rev-vdW-DF2 run on CH3CH(CH3)OH* decomposition to CH3CH(CH2)OH* and H* on the (111) face of rhodium carrying 1.9 acetylacetonate groups per square nanometer, 1.57 nm² cell, acac: acetylacetonate (remark: this method missed its lab check on clean surfaces' barriers) finished: activation energy from the adsorbed reactant = 0.81 eV
RPBE//rev-vdW-DF2 run on elementary step MoO2Br2* → MoOBr2* + O* on B-covered Mo(110) with 23.2 preadsorbed B atoms per nm², supercell area of 1.12 nm² (remark: a ligand has nearly left the adsorbed molecule) finished: activation energy from the adsorbed reactant = 0.15 eV
optB88-vdW//rev-vdW-DF2 run on reaction Ir(acac)(CO)2* → Ir(acac)(CO)* + CO* on Ir(111) precovered with 5.6 CO per nm², 1.61 nm² cell, acac: acetylacetonate (remark: the same calculation in rev-vdW-DF2 missed its lab check on clean surfaces' barriers) finished: activation energy from the adsorbed reactant = 0.60 eV, apparent activation barrier, referenced to the gas-phase reactant = -1.56 eV, ΔE_a,app (covered − clean), with gas-phase reference states = 0.99 eV
r2SCAN+rVV10//rev-vdW-DF2 run on the reaction Si3H8* → SiH3SiH2* + SiH3* on Si-terminated NiSi2(111) precovered with 15.6 Ni per nm², 1.15 nm² cell (remark: the same calculation in rev-vdW-DF2 missed its lab check on clean surfaces' barriers; an adsorbate has partly split; it may split as it lands; the barrier may be far too high, as the path may not begin at the reactant's lowest pose; the saddle is mainly another motion than the bond's breaking) finished: activation energy from the adsorbed reactant = 0.74 eV
r2SCAN+rVV10//rev-vdW-DF2 run on reaction Co(tmeda)Cl2* → Co(CH3N(CH2)CH2CH2N(CH3)CH3)Cl2* + H* on Si-terminated CoSi2(111) precovered with 8.1 H per nm², 1.49 nm² cell, tmeda: tetramethylethylenediamine (remark: the same calculation in rev-vdW-DF2 missed its lab check on clean surfaces' barriers; an adsorbed state may be short-lived; it may split as it lands; the layer has a lower arrangement that the search missed; the barrier may be far too high, as the path may not begin at the reactant's lowest pose) finished: activation energy from the adsorbed reactant = 3.07 eV
r2SCAN+rVV10//rev-vdW-DF2 run on reaction Hf(MeCp)2(NH)* → Hf(MeCp)(NH)* + (MeCp)* on Hf/N-terminated HfN(100) (remark: the same calculation in rev-vdW-DF2 missed its lab check; an adsorbate's ring lies on the surface, and has nearly left its metal) finished: activation energy from the adsorbed reactant = 0.28 eV
optB88-vdW//rev-vdW-DF2 run on elementary step RuCl2(CO)3* → RuCl(CO)3* + Cl* on Al-covered Ru(0001) with 13.8 preadsorbed Al atoms per nm², supercell area of 1.02 nm² (remark: the same calculation in rev-vdW-DF2 missed its lab check on clean surfaces' barriers; an adsorbed state may be short-lived; it may split as it lands) finished: activation energy from the adsorbed reactant = 0.11 eV
rev-vdW-DF2 run on reaction Ti(N(CH3)2)3(Cp)* → Ti(CH3NCH2)(N(CH3)2)2(Cp)* + H* on Si-terminated C49-TiSi2(021) (axes a < c < b) (remark: this method missed its lab check) finished: activation energy from the adsorbed reactant = 0.89 eV, apparent activation barrier, referenced to the gas-phase reactant = -0.34 eV